Computed values

BiAg$_2$Cl$_6$ (P4$_2$/mnm)
functional: r²SCAN+rVV10
states at the Fermi level per eV per atom of its element (Ag 4d): 0.84
states at the Fermi level per eV per atom of its element (Bi 6s): 0.064
states at the Fermi level per eV per atom of its element (Bi 6p): 0.038
states at the Fermi level per eV per atom of its element (Cl 3p): 0.39

LuNaK$_2$P$_2$ (Ibam)
functional: r²SCAN+rVV10
volume: 28.4 Å³/atom

MnAg$_2$RbBr$_6$ (P1)
functional: r²SCAN+U+rVV10
mean Bader basin volume (Rb): 28.6 Å³
mean Bader basin volume (Ag): 19.5 Å³
mean Bader basin volume (Mn): 14.3 Å³
mean Bader basin volume (Br): 35.7 Å³

AlPd$_{14}$V (P4/mmm)
functional: DFT-r2SCAN
Curie temperature: 252 K
mean field temperature: 340 K
Curie Weiss temperature: 340 K
magnon bandwidth: 267 meV

AuAg$_2$Ba$_8$ (C2/m)
functional: DFT-r2SCAN
nearest neighbours (Ba–Au): 3.24 Å
nearest neighbours (Ba–Ag): 3.36 Å

SnZrMn$_2$O$_6$ (R3)
functional: r²SCAN+U
electrons per atom (filled shells, Mn 3d): 5.2
band centre from the valence band top (filled shells, Mn 3d): -2.20 eV
electrons per atom (filled shells, Zr 4d): 1.8
band centre from the valence band top (filled shells, Zr 4d): -4.26 eV
electrons per atom (filled shells, Sn 5s): 0.6
band centre from the valence band top (filled shells, Sn 5s): -7.39 eV

Ti$_6$Bi$_7$BaO$_{24}$ (P1)
functional: DFT-r2SCAN
elastic constant (C45): 0.0 GPa
elastic constant (C46): 1.7 GPa
elastic constant (C56): -7.8 GPa

TiVRu2 (Fm-3m)
functional: DFT-r2SCAN
log moment slope with log volume: 5.08
hydrostatic bulk modulus: 238 GPa

Al$_3$GaLa$_4$ (Pmm2)
functional: DFT-r2SCAN
electrons per atom (filled shells, La 5d): 2.1
band centre from the Fermi level (filled shells, La 5d): -1.25 eV
electrons per atom (filled shells, La 4f): 0.1
band centre from the Fermi level (filled shells, La 4f): -0.87 eV
electrons per atom (filled shells, Ga 4s): 1.1
band centre from the Fermi level (filled shells, Ga 4s): -5.97 eV

Al$_4$Ru$_3$Ni (Pmmm)
functional: DFT-r2SCAN
absorption of a small sphere in water (400 to 700 nm): 20 μm²/μm³
absorption of a small sphere in water (700 to 1350 nm): 9.2 μm²/μm³

Mn$_6$LaGe$_6$ (Amm2)
functional: DFT-r2SCAN
states at the Fermi level: 0.35 per eV per atom

TlMgLi$_2$ (Fm$\bar{3}$m)
functional: DFT-r2SCAN
states at the Fermi level per eV per atom of its element (Tl 6s): 0.037
states at the Fermi level per eV per atom of its element (Tl 6p): 0.81

Pt$_2$HfMg (Cmcm)
functional: DFT-r2SCAN
interband ε2 (0.5 eV): 91
interband ε2 (0.75 eV): 45
interband ε2 (1 eV): 26
interband ε2 (1.25 eV): 22
interband ε2 (1.5 eV): 16
interband ε2 (2 eV): 8.5

PtRh$_2$Fe (I$\bar{4}$m2)
functional: DFT-r2SCAN
electrons per atom (filled shells, Fe 3d): 6.4
band centre from the Fermi level (filled shells, Fe 3d): -3.58 eV
electrons per atom (filled shells, Rh 4d): 8.3
band centre from the Fermi level (filled shells, Rh 4d): -2.88 eV
electrons per atom (filled shells, Pt 5d): 8.9
band centre from the Fermi level (filled shells, Pt 5d): -3.92 eV

YRb$_3$F$_6$ (I4/mmm)
functional: DFT-r2SCAN
mean Bader basin volume (Rb): 30.0 Å³
mean Bader basin volume (Y): 12.2 Å³
mean Bader basin volume (F): 19.7 Å³

Tl2Ce2PaS6 (C2/m)
functional: r²SCAN+rVV10
effective density of valence states at 300 K: 3.9e+20 per cm³
distance to the next valence band of its spin: 0.22 eV
distance to the valence top of the other spin: 1.73 eV

TaCo2B2 (P21/m)
functional: DFT-r2SCAN
energy of formation: -0.43 eV/atom

Y2Sc4Se9 (P-3c1)
functional: r²SCAN+rVV10
mean electron mass: 2.10 m_e

SnLa$_4$GeTe$_2$ (P2/m)
functional: r²SCAN+rVV10
theoretical band gap with spin-orbit coupling: 0.00 eV

AlLaSi$_2$ (Pnma)
functional: DFT-r2SCAN
states at the Fermi level: 0.43 per eV per atom

Pt$_6$FeTa$_2$ (C2/m)
functional: DFT-r2SCAN
resistivity times mean free path along worst axis: 35.8 ×10⁻¹⁶ Ω m²

Na$_3$Am$_2$B$_3$O$_9$ (Amm2)
functional: DFT-r2SCAN
energy of formation: -2.68 eV/atom

Zn$_2$Pt$_4$TiMg (P4/mmm)
functional: DFT-r2SCAN
quadrupole coupling size (Ti): 2.62 MHz
highest NQR line (Ti): 0.561 MHz

Zr2PtZn (P4/mmm)
functional: DFT-r2SCAN
reflectance (450 nm): 44 %
reflectance (550 nm): 56 %
reflectance (633 nm): 59 %
reflectance (650 nm): 59 %

Al$_{15}$Pt$_6$Sc$_2$ (Cmcm)
functional: DFT-r2SCAN
field gradient Vzz (Sc): 0.91 ×10²¹ V/m²
field gradient's asymmetry (Sc): 0.16
quadrupole coupling size (Sc): 4.87 MHz
highest NQR line (Sc): 1.04 MHz

In$_3$Pd$_3$Mg$_2$ (P6$_3$/mcm)
functional: DFT-r2SCAN
interband ε2 (0.5 eV): 65
interband ε2 (0.75 eV): 46
interband ε2 (1 eV): 40
interband ε2 (1.25 eV): 36
interband ε2 (1.5 eV): 37
interband ε2 (2 eV): 25

K$_3$ClF$_6$ (P2$_1$/c)
functional: DFT-r2SCAN
electrons per atom (filled shells, K 3p): 6.0
band centre from the valence band top (filled shells, K 3p): -10.19 eV
electrons per atom (filled shells, Cl 3p): 3.5
band centre from the valence band top (filled shells, Cl 3p): -5.45 eV
electrons per atom (filled shells, F 2p): 5.6
band centre from the valence band top (filled shells, F 2p): -2.23 eV

TlRbTe$_5$ (Cm)
functional: r²SCAN + spin-orbit coupling
valence spin splitting: 0.00 meV
valence spin splitting coefficient α: 0.20 eV Å
conduction spin splitting: 4 meV

C$_4$H$_8$MoNO$_3$S$_2$ (P2$_1$)
functional: r²SCAN+rVV10
mean Bader charge (N): -1.16 e
mean Bader charge (H): 0.17 e
mean Bader charge (Mo): 1.89 e
mean Bader charge (C): 0.58 e
mean Bader charge (O): -1.08 e
mean Bader charge (S): -0.58 e

AcCdKCl$_6$ (P$\bar{3}$1c)
functional: r²SCAN+rVV10
electrons per atom (filled shells, K 3p): 6.0
band centre from the valence band top (filled shells, K 3p): -10.76 eV
electrons per atom (filled shells, Cd 4d): 10
band centre from the valence band top (filled shells, Cd 4d): -6.06 eV
electrons per atom (filled shells, Ac 6d): 1.5
electrons per atom (filled shells, Ac 5f): 0.5

Ni$_{18}$Sc$_6$Si$_{11}$ (Immm)
functional: DFT-r2SCAN
electrons per atom (filled shells, Sc 3d): 2.0
band centre from the Fermi level (filled shells, Sc 3d): -2.78 eV
electrons per atom (filled shells, Ni 3d): 8.9
band centre from the Fermi level (filled shells, Ni 3d): -2.43 eV
electrons per atom (filled shells, Si 3p): 3.2
band centre from the Fermi level (filled shells, Si 3p): -4.38 eV

Gd3Pd2 (P21/c)
functional: DFT-r2SCAN
bulk modulus: 72 GPa